Relaxed structures from a DFT study of an As vacancy near the interface of pseudomorphic Al0.25Ga0.75As on GaAs(001)

They can include metastable forms and reference structures, such as a clean host or a free molecule. Learned potentials proposed many of the starting structures, and made any amorphous part.

A periodic cell (Al12As95Ga84, charge -2, net moment 1 μB), relaxed in HSE06:
191
Lattice="11.3359 0 0 0 11.3359 0 0 0 34.0223" pbc="T T T"
As 1.423 1.404 0.695
As 7.091 1.404 0.694
As 4.264 4.245 0.695
As 9.932 4.245 0.695
As 1.423 7.072 0.694
As 7.09 7.072 0.695
As 4.263 9.913 0.695
As 9.931 9.913 0.695
Ga 0.011 2.823 2.119
Ga 5.679 2.824 2.117
Ga 2.845 5.657 2.118
Ga 8.513 5.657 2.118
Ga 0.011 8.491 2.117
Ga 5.679 8.492 2.118
Ga 2.845 11.325 2.118
Ga 8.513 11.325 2.118
As 4.268 1.402 3.537
As 9.935 1.401 3.539
As 1.433 4.236 3.539
As 7.101 4.236 3.538
As 4.267 7.07 3.539
As 9.935 7.07 3.538
As 1.432 9.903 3.537
As 7.101 9.904 3.538
Ga 2.853 2.817 4.963
Ga 8.519 2.818 4.963
Ga 0.018 5.652 4.963
Ga 5.686 5.652 4.963
Ga 2.851 8.486 4.963
Ga 8.52 8.486 4.963
Ga 0.018 11.318 4.963
Ga 5.686 11.32 4.963
As 1.443 1.393 6.378
As 7.107 1.397 6.38
As 4.275 4.231 6.381
As 9.942 4.23 6.379
As 1.438 7.065 6.38
As 7.108 7.064 6.38
As 4.273 9.899 6.378
As 9.941 9.897 6.381
Ga 0.027 2.809 7.803
Ga 5.693 2.812 7.812
Ga 2.857 5.646 7.809
Ga 8.526 5.646 7.809
Ga 0.024 8.479 7.812
Ga 5.691 8.481 7.806
Ga 2.86 11.312 7.812
Ga 8.526 11.315 7.809
As 4.281 1.391 9.225
As 9.953 1.39 9.216
As 1.447 4.22 9.217
As 7.118 4.224 9.225
As 4.278 7.062 9.219
As 9.948 7.055 9.225
As 1.446 9.891 9.224
As 7.11 9.894 9.22
Ga 5.695 5.642 10.649
Ga 2.862 2.805 10.658
Ga 8.545 2.806 10.654
Ga 0.031 5.629 10.655
Ga 2.863 8.472 10.66
Ga 8.53 8.477 10.65
Ga 0.032 11.311 10.657
Ga 5.702 11.31 10.661
As 1.444 1.393 12.07
As 7.142 1.383 12.062
As 4.286 4.222 12.06
As 9.965 4.208 12.079
As 1.453 7.034 12.063
As 7.116 7.056 12.057
As 4.272 9.901 12.066
As 9.952 9.887 12.06
Ga 0.044 2.794 13.543
Ga 5.716 2.803 13.479
Ga 2.863 5.615 13.517
Ga 8.539 5.635 13.487
Ga 0.035 8.46 13.482
Ga 5.696 8.477 13.485
Ga 2.855 11.319 13.517
Ga 8.562 11.31 13.517
As 4.313 1.399 14.886
As 7.13 4.218 14.898
As 9.956 7.043 14.899
As 4.281 7.06 14.89
As 1.44 9.864 14.89
As 7.116 9.89 14.887
As 10 1.348 14.967
As 1.49 4.176 14.963
Ga 8.532 2.779 16.333
Ga 0.058 5.64 16.333
Ga 5.718 5.665 16.308
Ga 2.917 8.524 16.342
Ga 8.509 8.456 16.31
Ga 5.649 11.252 16.334
Ga 2.959 2.774 16.445
Ga 0.068 11.218 16.453
As 7.057 1.406 17.719
As 9.969 4.204 17.733
As 4.335 4.291 17.746
As 1.425 7.113 17.725
As 7.069 7.102 17.73
As 9.884 9.841 17.746
Ga 1.631 1.223 17.834
As 4.072 10.105 17.783
Ga 2.847 5.688 19.115
Ga 8.506 5.661 19.137
Ga 5.563 8.605 19.064
Ga 8.482 11.325 19.114
Ga 0.034 2.799 19.231
Ga 5.617 2.776 19.213
Ga 0.048 8.552 19.218
As 4.024 1.305 20.332
As 1.523 10.125 20.348
As 7.077 4.252 20.545
As 4.231 7.136 20.539
As 9.912 7.088 20.548
As 7.034 9.941 20.536
As 9.892 1.386 20.579
As 1.45 4.277 20.579
Al 5.542 0.087 21.827
Ga 2.744 8.621 21.845
Ga 2.906 2.787 21.9
Al 5.649 5.694 21.926
Ga 8.472 8.521 21.934
Al 0.041 11.266 21.893
Ga 8.476 2.839 21.967
Al 11.327 5.685 21.958
As 1.402 1.42 23.334
As 7.021 1.406 23.334
As 1.413 7.129 23.34
As 4.23 9.95 23.323
As 4.244 4.27 23.356
As 9.919 4.254 23.374
As 7.066 7.093 23.364
As 9.906 9.933 23.356
Ga 2.818 0.014 24.745
Ga 8.468 0.009 24.744
Ga 2.82 5.694 24.746
Ga 5.637 8.531 24.742
Ga 0.005 2.823 24.763
Ga 5.655 2.849 24.762
Ga 8.491 5.677 24.77
Ga 11.318 8.511 24.762
As 4.238 1.424 26.196
As 9.9 1.417 26.189
As 1.411 4.263 26.191
As 7.077 4.256 26.204
As 4.241 7.099 26.192
As 9.911 7.09 26.204
As 1.407 9.93 26.195
As 7.066 9.926 26.194
Al 5.656 0.009 27.6
Al 11.322 0.004 27.597
Ga 2.827 2.844 27.603
Ga 8.498 2.837 27.608
Al 5.657 5.679 27.598
Al 11.331 5.67 27.602
Ga 2.823 8.511 27.604
Ga 8.488 8.51 27.604
As 1.406 1.417 29.029
As 7.077 1.414 29.035
As 4.252 4.259 29.033
As 9.921 4.255 29.036
As 1.41 7.083 29.034
As 7.075 7.083 29.034
As 4.249 9.926 29.034
As 9.917 9.924 29.033
Ga 2.828 0.003 30.446
Ga 8.499 0 30.449
Ga 5.666 2.836 30.448
Ga 11.335 2.833 30.45
Ga 2.832 5.669 30.449
Ga 8.499 5.668 30.448
Ga 5.664 8.504 30.448
Ga 11.332 8.502 30.448
As 4.253 1.413 31.878
As 9.922 1.412 31.881
As 1.42 4.247 31.88
As 7.087 4.248 31.88
As 4.254 7.082 31.881
As 9.921 7.08 31.88
As 1.418 9.916 31.879
As 7.086 9.915 31.881
Ga 2.838 2.829 33.298
Ga 8.507 2.829 33.298
Al 0.004 5.663 33.291
Al 5.672 5.664 33.291
Ga 2.837 8.498 33.297
Ga 8.506 8.497 33.298
Al 0.004 11.331 33.292
Al 5.671 11.332 33.291

A periodic cell (Al24As191Ga168, charge +3), relaxed in HSE06:
383
Lattice="11.3359 11.3359 0 -11.3359 11.3359 0 0 0 34.0223" pbc="T T T"
As 1.415 1.416 0.694
As -1.416 4.253 0.694
As 4.252 4.253 0.694
As -4.253 7.084 0.693
As 1.415 7.085 0.694
As 7.083 7.084 0.694
As -7.084 9.921 0.694
As -1.416 9.921 0.694
As 4.252 9.921 0.694
As 9.92 9.921 0.694
As -4.252 12.752 0.694
As 1.415 12.752 0.694
As 7.083 12.752 0.694
As -1.416 15.589 0.694
As 4.252 15.589 0.694
As 1.415 18.42 0.694
Ga -0.001 2.835 2.109
Ga -2.835 5.669 2.109
Ga 2.833 5.669 2.109
Ga -5.668 8.502 2.109
Ga -0.001 8.503 2.11
Ga 5.667 8.503 2.11
Ga -8.502 11.336 2.109
Ga -2.834 11.336 2.11
Ga 2.833 11.337 2.11
Ga 8.501 11.336 2.109
Ga -5.668 14.17 2.109
Ga 0 14.17 2.11
Ga 5.667 14.171 2.11
Ga -2.834 17.004 2.11
Ga 2.834 17.004 2.11
Ga -0.001 19.838 2.109
As -1.417 1.417 3.526
As -4.253 4.253 3.526
As 1.415 4.253 3.526
As -7.084 7.085 3.526
As -1.417 7.085 3.526
As 4.251 7.085 3.527
As -9.92 9.92 3.526
As -4.252 9.92 3.526
As 1.415 9.921 3.527
As 7.083 9.921 3.527
As -7.084 12.752 3.526
As -1.416 12.752 3.527
As 4.251 12.753 3.527
As -4.252 15.588 3.527
As 1.416 15.588 3.527
As -1.416 18.42 3.527
Ga -0.001 0 4.936
Ga -2.835 2.835 4.935
Ga 2.834 2.835 4.934
Ga -5.669 5.668 4.938
Ga -0.001 5.669 4.937
Ga 5.668 5.669 4.936
Ga -8.502 8.502 4.935
Ga -2.835 8.502 4.936
Ga 2.833 8.504 4.936
Ga 8.501 8.502 4.935
Ga -5.668 11.336 4.937
Ga -0.001 11.336 4.939
Ga 5.666 11.337 4.937
Ga -2.834 14.17 4.936
Ga 2.834 14.171 4.937
Ga 0 17.003 4.937
As 1.417 1.418 6.354
As -1.419 4.252 6.356
As 4.25 4.251 6.355
As -4.251 7.086 6.357
As 1.415 7.087 6.356
As 7.085 7.086 6.356
As -7.084 9.918 6.356
As -1.418 9.919 6.358
As 4.249 9.92 6.357
As 9.918 9.919 6.356
As -4.25 12.752 6.356
As 1.417 12.754 6.357
As 7.083 12.755 6.356
As -1.417 15.586 6.357
As 4.251 15.588 6.358
As 1.418 18.42 6.356
Ga -0.001 2.834 7.76
Ga -2.835 5.669 7.766
Ga 2.835 5.672 7.76
Ga -5.668 8.502 7.766
Ga -0.001 8.503 7.767
Ga 5.667 8.502 7.763
Ga -8.503 11.336 7.76
Ga -2.834 11.336 7.767
Ga 2.832 11.337 7.766
Ga 8.497 11.335 7.76
Ga -5.665 14.172 7.76
Ga 0 14.17 7.766
Ga 5.667 14.171 7.767
Ga -2.834 17.004 7.763
Ga 2.834 17.004 7.767
Ga -0.002 19.834 7.76
As -4.253 4.254 9.19
As 1.414 4.255 9.182
As -7.083 7.084 9.19
As -1.42 7.087 9.19
As 4.25 7.087 9.187
As -4.25 9.916 9.19
As 1.414 9.921 9.188
As 7.083 9.92 9.187
As -7.081 12.751 9.182
As -1.416 12.751 9.188
As 4.248 12.755 9.188
As 9.914 12.755 9.182
As -4.25 15.586 9.187
As 1.419 15.585 9.188
As -1.417 18.42 9.187
As 1.418 21.251 9.182
Ga 2.845 2.846 10.574
Ga -5.669 5.668 10.603
Ga 0 5.67 10.591
Ga 5.673 5.674 10.588
Ga -2.834 8.503 10.603
Ga 2.838 8.51 10.591
Ga 8.495 8.496 10.588
Ga -5.667 11.336 10.591
Ga 0 11.337 10.6
Ga 5.66 11.332 10.591
Ga 11.324 11.325 10.574
Ga -2.827 14.174 10.591
Ga 2.833 14.169 10.6
Ga 8.499 14.17 10.591
Ga -0.005 16.997 10.591
Ga 2.833 19.836 10.591
As 1.416 1.417 11.986
As -1.424 4.257 12.021
As 4.252 4.253 12.017
As -4.252 7.085 12.029
As 1.407 7.098 12.014
As 7.084 7.085 12.021
As -7.08 9.913 12.021
As -1.418 9.919 12.026
As 4.247 9.922 12.023
As 9.916 9.917 12.016
As -4.238 12.743 12.014
As 1.416 12.753 12.021
As 7.071 12.763 12.014
As -1.415 15.584 12.023
As 4.25 15.587 12.025
As 1.426 18.408 12.014
Ga 0.01 2.824 13.381
Ga -2.837 5.67 13.442
Ga 2.851 5.706 13.4
Ga -5.667 8.5 13.442
Ga 0.002 8.513 13.44
Ga 5.666 8.503 13.422
Ga -8.514 11.347 13.381
Ga -2.824 11.338 13.44
Ga 2.83 11.34 13.432
Ga 8.463 11.318 13.4
Ga -5.631 14.188 13.4
Ga 0.003 14.166 13.432
Ga 5.656 14.168 13.44
Ga -2.833 17.003 13.422
Ga 2.831 16.993 13.44
Ga -0.019 19.801 13.4
As -1.45 1.46 14.833
As 1.374 4.284 14.833
As -9.877 9.887 14.833
As -7.053 12.711 14.833
As -1.421 7.091 14.861
As 4.25 7.094 14.862
As -4.246 9.916 14.861
As 1.415 9.927 14.861
As 7.075 9.919 14.862
As -1.41 12.752 14.861
As 4.242 12.755 14.861
As -4.243 15.587 14.862
As 1.418 15.579 14.86
As 7.078 15.59 14.86
As -1.418 18.412 14.861
As 4.253 18.415 14.86
Ga 3.145 3.146 15.968
Ga 11.024 11.025 15.968
Ga 0.011 5.727 16.296
Ga 5.698 5.699 16.257
Ga -2.824 8.512 16.288
Ga 2.84 8.525 16.27
Ga 8.47 8.471 16.258
Ga -5.611 11.348 16.296
Ga 0.005 11.342 16.283
Ga 5.644 11.329 16.268
Ga -2.811 14.176 16.27
Ga 2.828 14.164 16.284
Ga 8.442 14.158 16.296
Ga -0.007 16.98 16.268
Ga 5.658 16.994 16.287
Ga 2.821 19.779 16.296
As -1.45 4.283 17.664
As 4.281 4.282 17.745
As -4.252 7.085 17.689
As 1.415 7.124 17.705
As 7.084 7.084 17.722
As -7.054 9.887 17.664
As -1.412 9.925 17.704
As 4.246 9.925 17.707
As 9.889 9.89 17.745
As -4.213 12.752 17.705
As 1.416 12.752 17.706
As 7.044 12.752 17.705
As -1.412 15.582 17.707
As 4.246 15.583 17.704
As 1.416 18.38 17.704
Ga 2.822 5.729 19.113
Ga -0.007 8.525 19.143
Ga 5.657 8.511 19.124
Ga -2.811 11.329 19.143
Ga 2.828 11.342 19.128
Ga 8.442 11.347 19.113
Ga -5.609 14.159 19.113
Ga 0.005 14.165 19.128
Ga 5.643 14.176 19.142
Ga -2.825 16.994 19.124
Ga 2.839 16.98 19.142
Ga 0.01 19.778 19.113
Ga -2.865 5.7 19.154
Ga -5.636 8.472 19.154
Ga -0.321 3.151 19.446
Ga -8.186 11.017 19.446
As 1.459 4.283 20.579
As -1.415 7.092 20.553
As 4.253 7.09 20.553
As -4.245 9.921 20.553
As 1.417 9.928 20.553
As 7.079 9.916 20.552
As 9.883 12.711 20.578
As -7.054 12.796 20.579
As -1.409 12.754 20.553
As 4.243 12.751 20.553
As -4.246 15.59 20.553
As 1.414 15.58 20.553
As 7.075 15.587 20.551
As -1.42 18.415 20.552
As 4.251 18.412 20.551
As 1.374 21.22 20.578
Al 0.01 0.012 22.018
Ga 2.821 2.823 22.039
Al -5.669 5.667 21.984
Al -0.012 5.702 22.005
Al 5.668 5.669 21.967
Ga -2.833 8.504 21.991
Ga 2.831 8.514 21.976
Ga 8.5 8.501 21.974
Al -5.635 11.325 22.005
Al 0.003 11.339 21.976
Al 5.658 11.339 21.969
Ga -2.823 14.168 21.976
Ga 2.83 14.167 21.982
Ga 8.462 14.19 22.017
Al 0.002 16.995 21.969
Ga 2.853 19.799 22.017
As 1.411 1.412 23.423
As -1.415 4.257 23.392
As 4.259 4.26 23.39
As -4.254 7.083 23.388
As 1.423 7.096 23.396
As 7.081 7.082 23.38
As -7.079 9.922 23.392
As -1.412 9.925 23.387
As 4.254 9.923 23.384
As 9.918 9.919 23.385
As 7.069 12.741 23.397
As -4.241 12.76 23.396
As 1.414 12.75 23.388
As -1.414 15.591 23.384
As 4.251 15.587 23.385
As 1.404 18.405 23.397
Ga -0.012 2.846 24.838
Ga -2.839 5.675 24.823
Ga 2.833 5.672 24.821
Ga -5.662 8.498 24.823
Ga -0.004 8.51 24.821
Ga 5.668 8.503 24.809
Ga -8.491 11.325 24.838
Ga -2.827 11.333 24.821
Ga 2.833 11.337 24.812
Ga 8.501 11.336 24.82
Ga -5.665 14.17 24.821
Ga 0.001 14.17 24.812
Ga 5.66 14.175 24.821
Ga -2.834 17.004 24.809
Ga 2.839 16.996 24.821
Ga -0.001 19.838 24.82
As -4.253 4.253 26.227
As 1.418 4.257 26.232
As -7.084 7.083 26.227
As -1.415 7.086 26.227
As 4.256 7.086 26.224
As -4.251 9.922 26.227
As 1.418 9.923 26.226
As 7.083 9.918 26.223
As 4.25 12.75 26.226
As -7.08 12.754 26.232
As -1.413 12.754 26.226
As 9.916 12.75 26.232
As -4.251 15.592 26.224
As 1.413 15.587 26.226
As -1.419 18.419 26.223
As 1.413 21.253 26.232
Al 0 0.001 27.65
Al -5.668 5.669 27.647
Al -0.002 5.672 27.649
Al 5.668 5.669 27.645
Ga 2.834 8.503 27.647
Ga 8.501 8.502 27.648
Al -5.665 11.335 27.649
Al 0.001 11.338 27.645
Al 5.668 11.336 27.643
Ga -2.834 14.171 27.647
Ga 2.833 14.17 27.648
Al -0.001 17.005 27.643
Ga -2.838 2.836 27.654
Ga 2.834 2.835 27.654
Ga -8.501 8.498 27.654
Ga -2.834 8.503 27.651
As 1.414 1.415 29.056
As -1.415 4.254 29.055
As 4.254 4.255 29.054
As -4.254 7.083 29.055
As 1.416 7.085 29.055
As 7.082 7.083 29.054
As -7.083 9.922 29.055
As -1.414 9.923 29.053
As 4.254 9.922 29.052
As 9.92 9.921 29.054
As 7.08 12.75 29.055
As -4.252 12.753 29.055
As 1.414 12.751 29.054
As -1.415 15.591 29.052
As 4.252 15.589 29.053
As 1.413 18.417 29.055
Ga -0.001 2.835 30.478
Ga -2.835 5.669 30.477
Ga 2.834 5.669 30.477
Ga -5.668 8.502 30.477
Ga 0 8.504 30.476
Ga 5.668 8.503 30.476
Ga -8.502 11.336 30.478
Ga -2.833 11.337 30.476
Ga 2.834 11.336 30.475
Ga 8.501 11.336 30.477
Ga -5.668 14.171 30.477
Ga -0.001 14.171 30.475
Ga 5.666 14.17 30.476
Ga -2.834 17.005 30.476
Ga 2.833 17.003 30.476
Ga -0.001 19.838 30.477
As -1.416 1.415 31.889
As -4.254 4.253 31.889
As 1.415 4.254 31.889
As -7.084 7.083 31.889
As -1.415 7.084 31.889
As 4.253 7.084 31.889
As -9.922 9.921 31.889
As -4.253 9.922 31.889
As 1.415 9.922 31.889
As 7.082 9.921 31.889
As -7.083 12.752 31.889
As -1.415 12.752 31.889
As 4.252 12.751 31.889
As -4.253 15.59 31.889
As 1.414 15.589 31.889
As -1.416 18.419 31.889
Al -0.001 0 33.305
Ga -2.835 2.835 33.303
Ga 2.834 2.835 33.304
Al -5.669 5.668 33.304
Al -0.001 5.669 33.304
Al 5.668 5.669 33.304
Ga -8.502 8.502 33.303
Ga -2.834 8.503 33.303
Ga 2.834 8.503 33.303
Ga 8.501 8.502 33.304
Al -5.668 11.336 33.304
Al 0 11.337 33.304
Al 5.667 11.337 33.304
Ga -2.834 14.171 33.303
Ga 2.833 14.17 33.303
Al 0 17.004 33.304

A periodic cell (Al24As191Ga168, charge +2, net moment 1 μB), relaxed in HSE06:
383
Lattice="11.3359 11.3359 0 -11.3359 11.3359 0 0 0 34.0223" pbc="T T T"
As 1.415 1.416 0.693
As -1.416 4.253 0.693
As 4.252 4.253 0.693
As -4.253 7.084 0.693
As 1.415 7.085 0.693
As 7.083 7.084 0.693
As -7.084 9.92 0.693
As -1.416 9.921 0.693
As 4.252 9.921 0.693
As 9.92 9.92 0.693
As -4.252 12.752 0.693
As 1.415 12.752 0.693
As 7.082 12.752 0.693
As -1.416 15.588 0.693
As 4.252 15.588 0.693
As 1.415 18.419 0.693
Ga -0.001 2.835 2.11
Ga -2.835 5.669 2.111
Ga 2.834 5.669 2.11
Ga -5.668 8.502 2.111
Ga 0 8.503 2.111
Ga 5.667 8.503 2.11
Ga -8.502 11.336 2.11
Ga -2.834 11.337 2.111
Ga 2.833 11.337 2.111
Ga 8.501 11.336 2.11
Ga -5.668 14.171 2.11
Ga 0 14.17 2.111
Ga 5.667 14.17 2.111
Ga -2.834 17.004 2.11
Ga 2.833 17.004 2.111
Ga -0.001 19.838 2.11
As -1.417 1.417 3.527
As -4.253 4.253 3.528
As 1.416 4.253 3.527
As -7.084 7.084 3.528
As -1.417 7.085 3.528
As 4.251 7.085 3.528
As -9.92 9.92 3.527
As -4.252 9.92 3.528
As 1.416 9.921 3.529
As 7.083 9.92 3.528
As -7.084 12.753 3.527
As -1.416 12.753 3.529
As 4.25 12.753 3.529
As -4.252 15.588 3.528
As 1.416 15.587 3.529
As -1.417 18.42 3.528
Ga -0.001 0 4.94
Ga -2.835 2.834 4.94
Ga 2.834 2.835 4.939
Ga -5.669 5.668 4.943
Ga 0 5.669 4.941
Ga 5.668 5.669 4.941
Ga -8.502 8.502 4.94
Ga -2.834 8.503 4.942
Ga 2.834 8.503 4.941
Ga 8.501 8.502 4.94
Ga -5.668 11.336 4.941
Ga 0 11.337 4.945
Ga 5.667 11.336 4.942
Ga -2.834 14.171 4.941
Ga 2.833 14.17 4.943
Ga -0.001 17.004 4.942
As 1.417 1.418 6.358
As -1.418 4.252 6.36
As 4.251 4.251 6.359
As -4.251 7.086 6.362
As 1.416 7.087 6.36
As 7.085 7.086 6.361
As -7.085 9.918 6.36
As -1.418 9.919 6.363
As 4.25 9.92 6.362
As 9.918 9.919 6.359
As -4.25 12.753 6.36
As 1.417 12.754 6.365
As 7.084 12.754 6.36
As -1.417 15.587 6.362
As 4.251 15.587 6.363
As 1.417 18.421 6.36
Ga 0 2.834 7.769
Ga -2.834 5.668 7.773
Ga 2.835 5.67 7.769
Ga -5.668 8.502 7.773
Ga 0 8.502 7.774
Ga 5.668 8.502 7.773
Ga -8.502 11.336 7.769
Ga -2.834 11.337 7.774
Ga 2.835 11.336 7.777
Ga 8.5 11.335 7.769
Ga -5.666 14.171 7.769
Ga -0.001 14.171 7.777
Ga 5.668 14.17 7.774
Ga -2.834 17.004 7.773
Ga 2.833 17.004 7.774
Ga -0.001 19.836 7.769
As -1.42 1.419 9.19
As -4.252 4.253 9.195
As 1.415 4.254 9.19
As -7.084 7.085 9.195
As -1.418 7.086 9.195
As 4.25 7.086 9.194
As -9.918 9.917 9.19
As -4.251 9.918 9.195
As 1.416 9.919 9.197
As 7.085 9.921 9.194
As -7.083 12.752 9.19
As -1.419 12.753 9.197
As 4.252 12.754 9.197
As -4.251 15.586 9.194
As 1.417 15.588 9.197
As -1.416 18.421 9.194
Ga -2.835 2.833 10.602
Ga 2.839 2.84 10.591
Ga -5.669 5.668 10.609
Ga 0.001 5.67 10.602
Ga 5.671 5.672 10.601
Ga -8.503 8.501 10.602
Ga -2.834 8.503 10.609
Ga 2.836 8.504 10.607
Ga 8.498 8.499 10.602
Ga -5.667 11.337 10.602
Ga 0 11.337 10.608
Ga 5.667 11.334 10.607
Ga 11.33 11.331 10.591
Ga -2.834 14.173 10.607
Ga 2.833 14.17 10.608
Ga -0.003 17.003 10.607
As 1.417 1.417 12.008
As -1.421 4.256 12.027
As 4.25 4.251 12.026
As -4.251 7.085 12.031
As 1.411 7.088 12.03
As 7.085 7.085 12.028
As -7.081 9.915 12.026
As -1.418 9.919 12.03
As 4.25 9.921 12.031
As 9.92 9.92 12.026
As -4.25 12.748 12.03
As 1.417 12.753 12.028
As 7.083 12.759 12.03
As -1.416 15.586 12.031
As 4.251 15.587 12.03
As 1.422 18.419 12.03
Ga 0.004 2.829 13.409
Ga -2.836 5.67 13.445
Ga 2.849 5.684 13.429
Ga -5.667 8.501 13.445
Ga 0.001 8.509 13.445
Ga 5.668 8.503 13.435
Ga -8.507 11.341 13.408
Ga -2.828 11.338 13.445
Ga 2.831 11.339 13.441
Ga 8.488 11.322 13.431
Ga -5.654 14.185 13.43
Ga 0.002 14.168 13.441
Ga 5.661 14.169 13.445
Ga -2.834 17.004 13.436
Ga 2.832 16.997 13.445
Ga -0.015 19.823 13.43
As -1.428 1.45 14.858
As -4.256 4.254 14.864
As 1.383 4.263 14.856
As -7.082 7.08 14.864
As -1.421 7.09 14.864
As 4.249 7.091 14.868
As -9.886 9.907 14.856
As -4.247 9.916 14.864
As 1.416 9.924 14.865
As 7.08 9.921 14.868
As -7.074 12.72 14.857
As -1.413 12.753 14.865
As 4.245 12.755 14.865
As -4.246 15.586 14.868
As 1.418 15.582 14.865
As -1.417 18.417 14.868
Ga 2.993 2.994 16.126
Ga 11.18 11.179 16.129
Ga 0.005 5.707 16.29
Ga 5.682 5.683 16.265
Ga -2.829 8.508 16.289
Ga 2.836 8.518 16.278
Ga 8.487 8.488 16.267
Ga -5.631 11.342 16.29
Ga 0.003 11.34 16.284
Ga 5.652 11.334 16.277
Ga -2.819 14.173 16.278
Ga 2.83 14.167 16.286
Ga 8.464 14.164 16.291
Ga -0.003 16.989 16.277
Ga 5.662 16.999 16.288
Ga 2.828 19.8 16.291
As -1.432 4.266 17.671
As 4.264 4.265 17.736
As -4.252 7.085 17.696
As 1.415 7.108 17.705
As 7.084 7.085 17.714
As -7.071 9.905 17.671
As -1.413 9.924 17.703
As 4.248 9.924 17.706
As 9.907 9.907 17.737
As -4.23 12.752 17.705
As 1.416 12.753 17.705
As 7.061 12.753 17.704
As -1.414 15.585 17.706
As 4.248 15.585 17.703
As 1.416 18.398 17.704
Ga -2.849 5.684 19.144
Ga 2.83 5.708 19.117
Ga -5.653 8.489 19.144
Ga -0.004 8.518 19.133
Ga 5.662 8.508 19.121
Ga -2.82 11.333 19.133
Ga 2.83 11.34 19.125
Ga 8.463 11.341 19.117
Ga -5.63 14.166 19.117
Ga 0.003 14.167 19.125
Ga 5.652 14.173 19.132
Ga -2.829 16.998 19.122
Ga 2.836 16.989 19.132
Ga 0.004 19.799 19.118
Ga -0.168 3 19.288
Ga -8.342 11.171 19.284
As -1.414 7.089 20.545
As 4.254 7.09 20.548
As -4.248 9.923 20.545
As 1.417 9.925 20.547
As 7.079 9.917 20.548
As -1.412 12.754 20.547
As 4.247 12.751 20.547
As -4.248 15.591 20.548
As 1.414 15.584 20.547
As 7.079 15.587 20.544
As -1.42 18.416 20.548
As 4.25 18.416 20.544
As 1.451 4.263 20.553
As 9.905 12.72 20.554
As -7.077 12.788 20.552
As 1.383 21.241 20.555
Al 0.006 0.006 21.995
Ga -2.851 2.85 21.985
Ga 2.828 2.829 22.008
Al -5.668 5.668 21.971
Al -0.011 5.68 21.975
Al 5.669 5.669 21.962
Ga -8.487 8.486 21.986
Ga -2.834 8.503 21.976
Ga 2.831 8.509 21.968
Ga 8.5 8.501 21.968
Al -5.659 11.326 21.974
Al 0.001 11.338 21.967
Al 5.662 11.338 21.963
Ga -2.828 14.168 21.968
Ga 2.831 14.168 21.971
Al 0 16.998 21.963
As 1.413 1.414 23.4
As -1.413 4.254 23.382
As 4.257 4.258 23.383
As -4.254 7.083 23.379
As 1.418 7.084 23.378
As 7.082 7.083 23.377
As -7.083 9.924 23.382
As -1.414 9.923 23.378
As 4.254 9.922 23.378
As 9.918 9.919 23.38
As 7.08 12.745 23.38
As -4.254 12.754 23.377
As 1.414 12.751 23.38
As -1.415 15.59 23.378
As 4.252 15.589 23.377
As 1.408 18.416 23.38
Ga -0.006 2.84 24.82
Ga -2.837 5.672 24.808
Ga 2.832 5.671 24.808
Ga -5.665 8.5 24.808
Ga -0.003 8.503 24.804
Ga 5.667 8.503 24.802
Ga -8.497 11.331 24.82
Ga -2.834 11.334 24.803
Ga 2.833 11.337 24.802
Ga 8.502 11.337 24.808
Ga -5.666 14.169 24.808
Ga 0 14.17 24.802
Ga 5.666 14.173 24.805
Ga -2.834 17.004 24.802
Ga 2.836 17.003 24.805
Ga 0 19.838 24.808
As -4.253 4.252 26.218
As 1.416 4.255 26.223
As -7.084 7.084 26.218
As -1.415 7.084 26.218
As 4.253 7.085 26.217
As -4.253 9.922 26.218
As 1.416 9.92 26.215
As 7.082 9.92 26.217
As -7.082 12.753 26.223
As -1.417 12.752 26.215
As 4.253 12.751 26.216
As 9.918 12.751 26.223
As -4.252 15.59 26.217
As 1.414 15.59 26.216
As -1.417 18.419 26.217
As 1.414 21.255 26.223
Al 0 0.001 27.641
Ga -2.837 2.836 27.642
Ga 2.834 2.835 27.644
Al -5.668 5.669 27.637
Al -0.001 5.67 27.64
Al 5.667 5.668 27.636
Ga -8.501 8.5 27.642
Ga -2.834 8.503 27.639
Ga 2.833 8.503 27.638
Ga 8.501 8.502 27.639
Al -5.667 11.336 27.64
Al -0.001 11.336 27.633
Al 5.668 11.337 27.635
Ga -2.834 14.17 27.638
Ga 2.834 14.171 27.636
Al 0 17.005 27.635
As -1.415 4.254 29.049
As 4.254 4.255 29.049
As -4.254 7.083 29.048
As 1.415 7.084 29.049
As 7.082 7.083 29.047
As -7.083 9.921 29.049
As -1.415 9.922 29.047
As 4.253 9.922 29.046
As 9.92 9.921 29.049
As -4.253 12.752 29.049
As 1.414 12.751 29.044
As 7.081 12.75 29.049
As -1.415 15.59 29.046
As 4.253 15.59 29.047
As 1.413 18.418 29.049
As 1.414 1.415 29.051
Ga -0.001 2.835 30.472
Ga -2.835 5.669 30.471
Ga 2.833 5.669 30.471
Ga -5.668 8.502 30.471
Ga -0.001 8.503 30.47
Ga 5.667 8.503 30.469
Ga -8.502 11.336 30.472
Ga -2.834 11.336 30.47
Ga 2.833 11.337 30.468
Ga 8.501 11.336 30.471
Ga -5.668 14.17 30.471
Ga 0 14.17 30.468
Ga 5.667 14.171 30.47
Ga -2.834 17.004 30.469
Ga 2.834 17.004 30.47
Ga 0 19.838 30.471
As -1.416 1.415 31.887
As -4.254 4.254 31.886
As 1.415 4.254 31.887
As -7.083 7.083 31.886
As -1.415 7.084 31.886
As 4.253 7.084 31.886
As -9.922 9.921 31.887
As -4.253 9.922 31.886
As 1.415 9.922 31.885
As 7.082 9.921 31.886
As -7.083 12.751 31.887
As -1.415 12.752 31.885
As 4.252 12.751 31.885
As -4.253 15.59 31.886
As 1.414 15.589 31.885
As -1.415 18.419 31.886
Al -0.001 0 33.302
Ga -2.835 2.835 33.301
Ga 2.834 2.835 33.301
Al -5.669 5.668 33.302
Al -0.001 5.669 33.302
Al 5.668 5.669 33.302
Ga -8.502 8.502 33.301
Ga -2.834 8.503 33.301
Ga 2.833 8.503 33.3
Ga 8.501 8.502 33.3
Al -5.668 11.336 33.302
Al 0 11.337 33.301
Al 5.667 11.337 33.301
Ga -2.834 14.17 33.3
Ga 2.833 14.17 33.3
Al 0 17.004 33.301
